DFT results

With HSE06 hybrid DFT, we obtain for TaW7 (C2/m) (+0.8% uniaxial strain along [100]) a density of states within about 0.2 eV of the Fermi energy of 0.275 states/eV per atom, an energy relative to the unstrained structure of 1.156 meV atom⁻¹ and an applied uniaxial stress (σ > 0 for tension) of 2.465 GPa. Calculations on AlCa$_5$Pb$_4$ (No. 123) (at 2 GPa) with DFT-LDA yield a density of states within about 0.2 eV of the Fermi energy of 0.356 states/eV per atom. Calculations on RuZn$_5$Zr (No. 123) with r2SCAN meta-GGA yield a density of states within about 0.2 eV of the Fermi energy of 0.621 states/eV per atom. Calculations on Fe$_2$Pd$_3$PtRe$_4$ (No. 99) (in the Re$_4$Fe$_2$PtNi$_3$ lattice) with vdW-DF-cx yield a density of states within about 0.2 eV of the Fermi energy of 0.975 states/eV per atom, a spin polarization ratio near the Fermi energy of 6.39 % and a max. atomic spin moment m$_s$ of 1.404 Bohr magnetons. With r2SCAN meta-GGA, we obtain for AuBa$_5$Zn$_4$ (No. 123) a density of states within about 0.2 eV of the Fermi energy of 0.861 states/eV per atom, a G$_H$ of 13.80 GPa, a Young's modulus (Voigt–Reuss–Hill average) of 34.97 GPa, a C11 of 39.37 GPa, a C12 of 18.15 GPa and a C13 of 17.81 GPa. Calculations on LaMnPb$_2$Ti (No. 119) with MS-PBEl (remark: not the ground state; doubtful) yield a density of states within about 0.2 eV of the Fermi energy of 0.775 states/eV per atom, a spin polarization ratio near the Fermi energy of -14.19 % and a max. atomic spin moment m$_s$ of 3.710 Bohr magnetons. Calculations on Ge$_3$SSe$_3$Te$_2$ (No. 156) ((0001) biaxial strain, ε = -2.4%) with optB88-vdW yield a density of states within about 0.2 eV of the Fermi energy of 0.522 states/eV per atom. With r2SCAN meta-GGA, we obtain for HgPb$_3$S$_4$ (No. 123) a density of states within about 0.2 eV of the Fermi energy of 0.060 states/eV per atom. Calculations on PtSbSe (Pmn21) with DFT (PBEsol) yield a density of states within about 0.2 eV of the Fermi energy of 0.500 states/eV per atom, a G$_H$ of 32.30 GPa, a Young's modulus (Voigt–Reuss–Hill average) of 88.55 GPa, a relative total energy (P213 phase taken as zero) of 26.98 meV atom⁻¹, a ν$_H$ of 0.371 and an isotropic aggregate V$_P$ of 3.980 km/s. Calculations on Hf3Te2 (I4/mmm) (+2.4% biaxial strain in the (001) plane, other dimensions held) with HSE12 yield a density of states within about 0.2 eV of the Fermi energy of 0.297 states/eV per atom. Calculations on GeIr (No. 186) with DFT-LDA yield a density of states within about 0.2 eV of the Fermi energy of 0.537 states/eV per atom, an average band velocity magnitude at E$_F$ of 5.736 10⁵ m/s and a relative total energy (Pnma phase taken as zero) of 652.1 meV atom⁻¹. With rev-vdW-DF2, we obtain for As$_2$CV$_2$ (No. 166) ((0001) biaxial strain, ε = -0.75%) (remark: doubtful: the average over energy may be far from the value at the Fermi level itself, and can even change the other way) a density of states within about 0.2 eV of the Fermi energy of 0.737 states/eV per atom. Calculations on Sc2TeS (R-3m) with PBEsol+U yield a density of states within about 0.2 eV of the Fermi energy of 0.461 states/eV per atom and an average band velocity magnitude at E$_F$ of 2.866 10⁵ m/s. Calculations on Nb6Cr (C2/m) with TM yield a density of states within about 0.2 eV of the Fermi energy of 1.266 states/eV per atom. Calculations on ordered Hf$_{0.5}$Ti$_{1.5}$N (No. 99) (ε_[001] = +2.25%, uniaxial) with DFT (PBEsol) yield a density of states within about 0.2 eV of the Fermi energy of 0.479 states/eV per atom, an energy relative to the unstrained structure of 4.576 meV atom⁻¹ and an applied uniaxial stress (σ > 0 for tension) of 4.967 GPa. With MS-B86bl, we obtain for Ga$_7$Ti (No. 225) ((001) biaxial strain, ε = +0.5%) a density of states within about 0.2 eV of the Fermi energy of 0.516 states/eV per atom. Calculations on CoFeNi$_2$ (No. 25) ([001], [100] shear strain component = +1.5%) with vdW-DF-C09 yield a density of states within about 0.2 eV of the Fermi energy of 0.737 states/eV per atom, a spin polarization ratio near the Fermi energy of -52.94 % and a max. atomic spin moment m$_s$ of 2.654 Bohr magnetons. With DFT (PBEsol), we obtain for Fe$_2$Ni$_2$PdPt$_2$ (No. 12) a density of states within about 0.2 eV of the Fermi energy of 0.912 states/eV per atom, a spin polarization ratio near the Fermi energy of -49.72 % and a max. atomic spin moment m$_s$ of 2.850 Bohr magnetons. With r2SCAN meta-GGA, we obtain for GaSe (gallium(II) selenide) (No. 225) a density of states within about 0.2 eV of the Fermi energy of 0.410 states/eV per atom, an average band velocity magnitude at E$_F$ of 9.725 10⁵ m/s and a relative total energy (I4/mmm phase taken as zero) of 39.41 meV atom⁻¹. Calculations on Co$_2$In$_2$LaY$_3$ (No. 8) ((001) biaxial strain, ε = -1%) with r2SCAN meta-GGA yield a density of states within about 0.2 eV of the Fermi energy of 0.651 states/eV per atom, an energy relative to the unstrained structure of 2.016 meV atom⁻¹ and a ⟨σ$_∥$⟩ (tension positive) of -1.201 GPa. With DFT (PBEsol), we obtain for Ag$_2$IrSc$_4$Zn (No. 166) a density of states within about 0.2 eV of the Fermi energy of 0.707 states/eV per atom. With DFT (PBEsol), we obtain for B3AlNAs3 (P3m1) a density of states within about 0.2 eV of the Fermi energy of 0.270 states/eV per atom. With MS2, we obtain for AgGa$_4$Ni (No. 123) a density of states within about 0.2 eV of the Fermi energy of 0.354 states/eV per atom. With rev-vdW-DF2, we obtain for MoPt$_2$Te$_6$ (No. 12) a density of states within about 0.2 eV of the Fermi energy of 0.591 states/eV per atom, a spin polarization ratio near the Fermi energy of -3.38 % and a max. atomic spin moment m$_s$ of 0.882 Bohr magnetons. With DFT (PBEsol), we obtain for PtRhW$_6$ (No. 123) a density of states within about 0.2 eV of the Fermi energy of 0.880 states/eV per atom. Calculations on Fe$_3$Mn$_2$Pd$_3$ (No. 47) with DFT (PBEsol) (remark: not the ground state) yield a density of states within about 0.2 eV of the Fermi energy of 1.049 states/eV per atom, a spin polarization ratio near the Fermi energy of -51.73 % and a max. atomic spin moment m$_s$ of 3.474 Bohr magnetons. With mBEEF, we obtain for Ge$_2$Se$_2$SnTe$_2$ (No. 12) a density of states within about 0.2 eV of the Fermi energy of 0.344 states/eV per atom. With r2SCAN meta-GGA, we obtain for Al$_4$Mo$_2$Pt$_2$Ti (No. 21) (at 4 GPa) a density of states within about 0.2 eV of the Fermi energy of 0.797 states/eV per atom. With r2SCAN meta-GGA, we obtain for La2Ni4CoSi3 (P-4m2) a density of states within about 0.2 eV of the Fermi energy of 0.729 states/eV per atom, a spin polarization ratio near the Fermi energy of -15.35 % and a max. atomic spin moment m$_s$ of 1.941 Bohr magnetons. Calculations on Pt$_6$SnTa (No. 123) ((001)-plane biaxial strain: -4.5%, cell clamped out of plane) with r2SCAN meta-GGA yield a density of states within about 0.2 eV of the Fermi energy of 0.513 states/eV per atom, an energy relative to the unstrained structure of 128.1 meV atom⁻¹ and a ⟨σ$_∥$⟩ (tension positive) of -32.16 GPa. With r2SCAN meta-GGA, we obtain for orthorhombic strontium molybdenum trioxide ([100], [001] shear strain component = +4.5%) (remark: doubtful) a density of states within about 0.2 eV of the Fermi energy of 0.413 states/eV per atom. Calculations on rutile niobium(IV) oxide with LDA (VWN) yield a density of states within about 0.2 eV of the Fermi energy of 0.497 states/eV per atom.